- orthorhombic Pb$_2$I$_3$Cl (Pmn2$_1$): HSE06 theoretical band gap 3.19 eV
- Ge9Si (Cmcm): r2SCAN theoretical band gap 0.37 eV
- cubic TlPaO$_3$ (Pm-3m): HSE06 theoretical band gap 4.15 eV
- rhombohedral V$_6$B$_{14}$O$_{25}$NI (R3): r²SCAN+U theoretical band gap 1.53 eV
- monoclinic TlMoBr$_4$ (P2$_1$/c): r2SCAN theoretical band gap 2.21 eV
- rhombohedral Rb$_{11}$Ag$_3$O$_5$ (R3m): rev-vdW-DF2 theoretical band gap 0.00 eV
- zinc-blende InSb (F-43m): HSE06 (remark: without spin-orbit coupling) theoretical band gap 0.26 eV; vs measured: band gap 0.18 eV (zincblende, 298 K)
- tetragonal RbBa$_2$Bi$_2$O$_7$ (I4/mmm): r2SCAN theoretical band gap 0.00 eV
- alpha-LiAlO$_2$ (R-3m): GW (G0W0@r²SCAN) theoretical band gap 10.10 eV
- tetragonal RbNaHgSnTe$_4$ (I-4): HSE06 theoretical band gap 1.49 eV
- Na2NiF4 (Pbam): r2SCAN theoretical band gap 3.23 eV
- triclinic KP$_3$ (P1): HSE06 theoretical band gap 2.48 eV
- rhombohedral BiSbS$_3$ (R3m): HSE06 theoretical band gap 1.04 eV
- hexagonal WMoN$_4$ (P-6m2): G0W0 with spin-orbit coupling theoretical band gap 1.32 eV
- rhombohedral Lu$_3$YC$_3$ (R3c): HSE06 theoretical band gap 1.18 eV
- hexagonal KNdF$_4$ (P-6): HSE06 (remark: 4f levels left out) theoretical band gap 9.33 eV
- NiAlSi (Cmce): r2SCAN theoretical band gap 0.00 eV
- TiCu7 (Fm-3m): r2SCAN theoretical band gap 0.00 eV
- tetragonal AgCu$_2$AsSe$_4$ (I-42m): HSE06+D3 theoretical band gap 0.69 eV
- monoclinic S2 Se1 Te1 W2 (Pm): DD-r²SCANH with spin-orbit coupling theoretical band gap 1.31 eV
- cubic Ca$_6$CBi$_2$ (Fm-3m): HSE06 theoretical band gap 0.75 eV
- rhombohedral Ca$_3$SiO$_5$ (R3m): PBE0 theoretical band gap 5.58 eV
- monoclinic Mg$_3$Nb$_2$O$_8$ (C2/m): r2SCAN theoretical band gap 4.82 eV
- Mg2NiO3 (P-3m1): r²SCAN+U theoretical band gap 3.87 eV
- CsInBi2Sb2 (Pnma): HSE06 theoretical band gap 0.45 eV
- AgHg2AlSe4 (I-42m): HSE06+D3 theoretical band gap 1.06 eV
- triclinic WSi$_{12}$As$_6$ (P-1): HSE06 theoretical band gap 0.00 eV
- trigonal HgMo$_2$Te$_4$ (P-3m1): r²SCAN+rVV10 theoretical band gap 1.11 eV
- wurtzite MnN: HSE06 theoretical band gap 0.00 eV
- tetragonal Cu$_2$GaAlS$_4$ (I-4): HSE06 theoretical band gap 2.61 eV
- monoclinic Cs$_2$Cr$_3$Te$_4$ (C2/c): r2SCAN theoretical band gap 0.98 eV
- monoclinic LiAg$_2$SbSeS$_3$ (P2$_1$/c): DD-r²SCANH with spin-orbit coupling theoretical band gap 2.10 eV